Calculated properties

crystal	symmetry	functional	electron mass (in the ab plane) [m_e]	electron mass (along c) [m_e]
CrCsTe2O8	P-3, trigonal	r²SCAN	0.59	1.1